DFT results

Ta (Im-3m), step along [1-10] on the (110) surface, unreconstructed, one layer high, from the vicinal (7 7 -2) surface with terraces 11.5 Å wide | LDA on rescaled PBEsol geometries (remark: the same calculation in r2SCAN+rVV10 missed its lab check) | step formation energy per period 922 meV | step formation energy per length 200.1 meV/Å
half-Heusler LiInSn (F-43m), relaxed using the r2SCAN functional | HSE06 + Boltzmann transport with a constant mean free path (remark: the same calculation in r2SCAN missed its lab check; its Fermi surface is small, so slight doping could change this greatly) | ordinary weak-field Hall coefficient at 295 K (negative if electron-like) -210 ×10⁻¹⁰ m³/C
thermal ALD of rhodium films on the (111) surface of rhodium from successive pulses of (η5-C5H5)Rh(CO)2, O3 and H2, doses: 10 Pa for 2 s then 100 Pa for 10 s then 100 Pa for 10 s, with 5 s purges | a mean-field microkinetic model on RPBE//rev-vdW-DF2 (worse than guessing on published processes) (remark: this model missed its lab check; the model has no sink for the precursor's carbon, so any that stays limits growth; no growth of Rh; that may be false, as this functional puts deposition too far uphill; not yet steady) | net Rh growth per cycle (100 °C) 0.10 atoms/nm²
gaseous C3H8, name: propane | binary-encounter-Bethe (BEB) theory on Hartree-Fock orbitals with an ωB97M-V threshold (remark: its ionization threshold is unsure) | peak total electron-impact ionization cross section 8.53 Å²
CaF2-type CoSi2, vacancy-mediated copper diffusion on the cobalt sublattice, path: the lowest for long-range travel | DFT-PBEsol (remark: a rival form or path lies close; not checked against measurements) | migration barrier at a hydrostatic volume change of -1.5% 2.521 eV | migration barrier at a hydrostatic volume change of +1.5% 2.372 eV | migration barrier at -2% biaxial strain in the (001) plane in the most favourable orientation 2.525 eV | migration barrier at +2% biaxial strain in the (001) plane in the most favourable orientation 2.386 eV | migration barrier at -1% strain under uniaxial stress along [100] in the most favourable orientation 2.461 eV | migration barrier at +1% strain under uniaxial stress along [100] in the most favourable orientation 2.429 eV
H(ads) on tetragonal MoSi2(112) with Si termination and 12.1 O(ads) per nm² already present, periodic surface cell of 1.24 square nanometres | rev-vdW-DF2 (remark: the surface itself rearranges; the layer has a lower arrangement that the search missed; may include a further rebuilding of the surface) | shortest bond from adsorbate H to surface Mo 1.78 Å | shortest bond from adsorbate H to surface Si 1.79 Å
Hf monovacancy in a-Hf41Si11N48, arithmetic mean over sites | DFT (r2SCAN) (remark: not checked against measurements; a learned potential made the glass; sites were chosen for an easy hop of the host's atom) | barrier for a neighbouring Hf atom to hop in 1.81 eV
sapphire (Al2O3), carbon substitutional on oxygen (CO), charge +3, spin 1/2, about C1 symmetry, nucleus: O with 4 Al at 1.84 to 1.97 Å, 2.61 Å from the atom with the most spin | DD-PBE0 on HSE06 geometries | isotropic ¹⁷O hyperfine coupling a -11.0 MHz | axial ¹⁷O hyperfine coupling b (A∥ = a + 2b) -5.08 MHz | quadrupole coupling eQVzz/h of ¹⁷O 2.24 MHz | net spin on the atom (in its Voronoi cell) 0.028 electrons
hydrogenated amorphous silicon, with 10% H (modelled as H12Si108), one N2 molecule, at one cell's bottleneck, in a ring of 11 Si atoms, centred 1.91 Å from the nearest atom of the undisturbed glass, closest contact N to H 2.22 Å, at the transition state | r2SCAN+rVV10 (remark: a learned potential made the glass; bonds of the glass change; for the intact gas, which may also react with the glass; the gas is partly an ion, which semilocal DFT favours) | harmonic wavenumber of the guest with the glass held still (highest mode) 2150 cm-1 | harmonic wavenumber of the guest with the glass held still (2nd highest mode) 300 cm-1 | harmonic wavenumber of the guest with the glass held still (3rd highest mode) 280 cm-1 | harmonic wavenumber of the guest with the glass held still (4th highest mode) 230 cm-1 | harmonic wavenumber of the guest with the glass held still (5th highest mode) 160 cm-1
CH3-precovered Ru(0001) (5.9 CH3 per nm²) with adsorbed Al(CH3)3, periodic surface cell of 1.02 square nanometres | rev-vdW-DF2 (remark: the layer rearranges into a higher form than its reference, and a lower one may exist) | shortest bond from adsorbate Al to surface Ru 2.53 Å | shortest bond from adsorbate C to surface Ru 2.25 Å | longest Al-C bond length within the adsorbate 2.28 Å
N2 molecule at an interstitial site in amorphous InGaZnO with an In:Ga:Zn ratio of 2:2:1, void-adjacent site where it sits as molecular N2 in charge state 0, neither N bonded to a metal, EF at the CBM, relative to N2 gas | DD-PBE0 (remark: a learned potential made the glass; not checked against measurements; without dispersion; one site in one model) | formation energy (charge 0) 1.45 eV
gas-phase dissociation AuMe(PH3) → Au(PH3) + CH3 | ωB97M-V//ωB97X-D3(BJ) (remark: not checked against measurements) | bond dissociation energy at 0 K 3.23 eV
amorphous InGaZnO4 cooled from the melt at 3 K/ps, O atom (bonded to 1 In, 1 Ga and 2 Zn; 2.95 Å from the defect) at an O vacancy holding one H (charge +1; as H on metal; the missing O was bonded to 1 In, 1 Ga and 2 Zn; nearest metals Zn at 1.8 Å, In at 2.2 Å, Zn at 2.3 Å, Zn at 3.0 Å and Ga at 3.1 Å) | HSE06 on r2SCAN geometries (remark: such values missed their lab check; a learned potential made the glass) | quadrupole coupling C_Q of ¹⁷O -2.03 MHz
atomic F adsorbed on bare θ-TaN(0001), ending in Ta, adsorbate density 1.12 nm^-2 | rev-vdW-DF2 (remark: the surface is metastable, as it has a lower form) | shortest bond from adsorbate F to surface Ta 2.19 Å
a-InGaZnO (In:Ga:Zn = 5:1:3), O atom (bonded to 2 In and 2 Zn; 2.69 Å from the defect) at an O vacancy holding two H (charge +2; as one H on metal and a hydroxyl; the missing O was bonded to 2 In and 1 Zn; nearest metals In at 2.0 Å, In at 2.1 Å, Zn at 2.3 Å, In at 3.2 Å and Zn at 3.3 Å) | HSE06 on r2SCAN geometries (remark: such values missed their lab check; a learned potential made the glass) | quadrupole coupling C_Q of ¹⁷O 3.59 MHz
SiHCl2 adsorbed on Si-terminated ZrSi2(021) (axes c < a < b) | RPBE//rev-vdW-DF2 (remark: the same calculation in rev-vdW-DF2 missed its lab check) | formation energy (against HCl(g), SiH4(g) and H2(g)) -1.83 eV